Calculated properties

cristobalite-like GeSe2 [I-42d, tetragonal], vacancy on the selenium sublattice (V(Se)), at the allowed chemical potentials that minimize its formation energy by r2SCAN+rVV10 with HSE06 band edges → defect formation energy at mid-gap 1.06 eV